{"formula": "Ru2Ta2C3", "sg": "C2/m", "xc": "DFT-PBEsol", "volume per atom [Å^3/atom]": 11.6}
{"formula": "NbGe2O6", "sg": "P-31m", "xc": "DFT (r2SCAN)", "ΔH_f [eV/atom]": -2.11}